Computed values

At the LDA level, rutile TiO2 codoped with 1 Zn_Ti and 2 Ta_Ti per 16 f.u. (lowest-energy configuration found, relaxed to zero stress, space group Cm, parent rutile axes with a ≤ b) (remark: not checked against measurements; the rutile cell can't hold a distortion that may lower it; functionals disagree on how polar it is; the cell is polar, so this may be a frozen ferroelectric's response; undoped rutile TiO2 comes out much too soft; includes local shifts around the defects) shows a P_ion (formal charges) of 1.5 μC/cm2.

At the LDA level, rutile TiO2 with 1 Be for Ti and 2 Sb for Ti in 16 formula units (lowest arrangement found, stress-free, space group P1, the ideal rutile cell's axes a ≤ b) (remark: not checked against measurements; the rutile cell is partly reconstructed; the rutile cell can't hold a distortion that may lower it; the cell is polar, so this may be a frozen ferroelectric's response; undoped rutile TiO2 comes out much too soft; includes local shifts around the defects) shows a P_ion (formal charges) of 11.9 μC/cm2.

At the LDA level, perovskite-phase SrHfO3 with 1 bismuth and 1 sodium co-substituted for strontium in every 8 formula units (most stable configuration found, stress-free, Pm symmetry, pseudocubic setting (a ≤ b ≤ c)) (remark: not checked against measurements; functionals give different space groups; the cell is polar, so this may be a frozen ferroelectric's response; includes local shifts around the defects) shows a P_ion (formal charges) of 5.2 μC/cm2.

At the GGA-PBEsol level, Ba-deficient perovskite BaTiO3 with 1 Ba-site vacancy and 2 Ba-site Nd per 8 f.u. (zero-stress geometry in P4mm, lowest-energy atomic arrangement found, axes chosen so that apc ≤ bpc ≤ cpc) (remark: not checked against measurements; the cell is polar, so this may be a frozen ferroelectric's response; includes local shifts around the defects) shows a P_ion (formal charges) of 25.7 μC/cm2.

At the GGA-PBEsol level, rutile TiO2 with 1 Er_Ti and 1 H_i per 16-f.u. cell (most stable of the configurations tested, unstressed P1 structure, axes as in ideal rutile with a ≤ b) (remark: not checked against measurements; the rutile cell can't hold a distortion that may lower it; the cell is polar, so this may be a frozen ferroelectric's response; undoped rutile TiO2 comes out much too soft; includes local shifts around the defects) shows a P_ion (formal charges) of 9.4 μC/cm2.